First-principles data

| crystal | case | theory | remark | result |
|---|---|---|---|---|
| TiN(001)/a-ZrO$_2$/TiN(001) stack with 5.2 extra O atoms per nm² | Ti atom (bonded to 5 N at 2.00 to 2.16 Å and 1 F at 2.10 Å; bonded to the added F; in the electrode's outer plane) at F on O's site (1.9 Å into the amorphous ZrO2 from the electrode's outer plane) in a stack | r2SCAN ΔSCF | atoms' shifts narrowly missed their lab check; one small model of the interface | core-level Ti 2p3/2 binding energy (from the Fermi level, calibrated to one measured line) 455.57 eV; core-level Ti 2p binding-energy shift (relative to the mean line inside the electrode without the defect) 0.49 eV |
| bare TiN(100) | surface Ti atom (bonded to 5 N, and to Cl of the adsorbate; 0.1 Å below the adsorbate-free surface's top heavy atom; one of 3 alike) beside the adsorbed product of the step ZrCl4 → ZrCl3* + Cl*, coverage 0.86 per nm² | r2SCAN ΔSCF on r2SCAN+rVV10 geometries | its lab check passed, but had no case like this; its calibration, in a metal, may not carry over; the product may have lower forms | core-level Ti 2p3/2 binding energy (from the Fermi level, calibrated to one measured line) 454.79 eV |
| hydroxylated anatase TiO$_2$(001) slab with 4.7 terminally bound OH per nm² of surface | Ti atom (in C4H11O3Ti; bonded to 3 O, and to 2 O of the surface) of the adsorbed product of the step O-Ti(OEt)3* + H2O → O-Ti(OH)(OEt)2* + EtOH (earlier: Ti(OEt)4 monomer binds at O-H and loses OEt as EtOH), 0.78 nm⁻² coverage | PBEsol ΔSCF on r2SCAN+rVV10 geometries | its lab check passed, but had no case like this; the real surface's full reconstruction is left out; its calibration, in a metal, may not carry over; the product may have lower forms; less sure for a transition metal in a compound | core-level Ti 2p3/2 binding energy (from the vacuum level of the adsorbate-free surface, calibrated to one measured line) 462.44 eV |
| bare, unpassivated (001) surface of the C54 polymorph of TiSi$_2$ | surface Ti atom (bonded to 8 Si, and to Br and Ti of the adsorbate; level with the adsorbate-free surface's top heavy atom; one of 2 alike) beside intact adsorbed TiBr4, 0.64 nm⁻² coverage | PBEsol ΔSCF on r2SCAN+rVV10 geometries | its lab check passed, but had no case like this; the thin slab distorts; the surface is metastable, as it has a lower form; partly dissociated, with a bond stretched by over 18%; its calibration, in a metal, may not carry over | core-level Ti 2p3/2 binding energy (from the Fermi level, calibrated to one measured line) 453.91 eV |